DFT-PBEsol predicts that Sc2ZnAl3 [R-3m] has a formation enthalpy of -0.48 eV atom⁻¹.

AM05 gives Mg3Pt3Ge [R-3m, no. 166] a formation enthalpy of -0.55 eV atom⁻¹.